Calculated properties

With DFT-HSE06, we obtain for a vacancy on the hafnium sublattice (V_{Hf}) in monoclinic HfO2 [P21/c] (M_tot = 1 μ_B at q = -3, M_tot = 0 μ_B at q = -4) (remark: one charge is never the lowest (negative U); the carrier changes its orbital on the way; such barriers missed their lab check, and real ones can be far lower) an E_b,n (classical, CC diagram, q = -3 before capture) of 0.70 eV and a ΔE_b for e⁻ capture (Marcus), initial charge state -3 of 0.95 eV.